At the HSE06 on r2SCAN geometries level, an O atom (bonded to 1 Ga and 2 Zn at 1.80 to 1.97 Å) in amorphous InGaZnO4 of low density (4.75 g/cm³) (defect-free, quenched sample 4) (remark: such values missed their lab check; a learned potential made the glass) shows a nuclear quadrupole coupling constant C_Q of ¹⁷O of 4.76 MHz.